Calculated properties

## SrLaSi4 (space group I-4m2)
r2SCAN meta-GGA results
theoretical VBM–CBM gap: 0.00 eV

## Ce2ThO6 (space group Immm)
DD-r2SCANH with spin-orbit coupling results
theoretical VBM–CBM gap: 3.48 eV

## Gd2Ru2O7 (space group Fd-3m), (210) surface
r2SCAN meta-GGA results
remark: may be polar
γ_surf: 1.72 J/m^2

## Co2FeAl (space group Fm-3m)
r2SCAN meta-GGA results
lowest plasma energy Ep over electric-field directions: 5.73 eV
median-to-maximum ratio of the plasma frequencies along the three principal axes: 1
solar-weighted absorptance of a planar surface: 42 %
T_vis (daylight, 10 nm thick film): 10 %
plasmonic FOM (−Re ε/Im ε) at 633 nm: 0.00
reflectance at 633 nm: 60 %